Compound & Symmetry & Theory & Remark & Enthalpy of mixing ΔH_mix from the Pmc21 end members CoAgSi2 and CoAgGe2 [meV per atom] \\
\hline
AgCoGeSi & Pmc2_1 & PET-OMat-S (machine-learned potential) & doubtful: the cell and its end members may not have kept one structure & -13.91 \\